First-principles data

Calculations on cubic F$_{4}$MgN$_{4}$Sc$_{4}$Zn (F$\bar{4}$3m, #216) with HSEsol yield a calculated band gap of 2.93 eV.
Calculations on the (100) facet of tetragonal Al$_{4}$CuPt (I422, #97) (t$_{film}$ = 12.2 Å) with GGA-PBE (remark: doubtful: it includes the strain energy of another functional's geometry) yield a surface energy of 1.51 J/m².
With GGA-PBEsol, we obtain for the (101) facet of tetragonal MoNi (P4/mmm, #123) (t$_{film}$ = 8.6 Å) a density of states within about 0.2 eV of the Fermi level of 0.996 states/eV per atom.
Calculations on the (100) facet of monoclinic N$_{3}$Ti$_{2}$Zr (C2/m, #12) (t$_{film}$ = 6.5 Å) with LDA yield a density of states within about 0.2 eV of the Fermi level of 0.418 states/eV per atom.
Calculations on a neutral vacant Br site in a sheet of Br$_{2}$Cu (36 atoms/cell) with PBE+D3(BJ) (remark: doubtful: the cells may be in different spin or electronic states, so their differences needn't come from the stated change) yield a work function of 5.65 eV.
Calculations on the (110) facet of tetragonal PbS$_{2}$Sn (P4/mmm, #123) (t$_{film}$ = 8.7 Å) with PET-OMat-S (machine-learned potential) yield a surface energy of 0.22 J/m².
With GGA-PBEsol, we obtain for a neutral W vacancy (next to 4 S and 2 Se) in a sheet of W3S5Se (27-atom cell) (remark: doubtful: the moment doesn't fit the electron count, so bands are partly filled on this k-mesh) a net spin moment of the cell of 1.537 μB and a largest spin moment on one atom of 0.154 μB.
Calculations on Cd₄SSeTe₂ (P3m1, no. 156) with GGA-PBE yield a lattice constant a of 4.492 Å and a lattice constant c of 14.68 Å.